{"compound": "Mg(NO3)3", "space_group": "Cc", "system": "(100) surface, ending in O over O and N and, on the other side, ending in O over N", "method": "r²SCAN", "average surface energy [J/m²]": 0.056, "azimuthally averaged mean surface stress (tensile > 0) [N/m]": 0.2}
{"compound": "B2SiV5 T2 phase (110) surface", "system": "terminated by 2 V over V2Si2 and, on the other side, terminated by B over V4B2", "method": "r²SCAN", "average surface energy [J/m²]": 3.41, "azimuthally averaged mean surface stress (tensile > 0) [N/m]": 1.7}
{"compound": "Cd5S4Te (11-23) surface", "space_group": "R3m", "system": "terminated by Te over Cd and, on the other side, terminated by Cd over S, Cd, S, Cd, S, Cd and S", "method": "r2SCAN+rVV10", "average surface energy [J/m²]": 0.54, "azimuthally averaged mean surface stress (tensile > 0) [N/m]": 0.1}
{"compound": "BaAg3Al2", "space_group": "Cmcm", "system": "(100) surface, ending in BaAg over AgAl and, on the other side, ending in AgAl over AgAl", "method": "r²SCAN", "average surface energy [J/m²]": 0.89, "azimuthally averaged mean surface stress (tensile > 0) [N/m]": 0.4}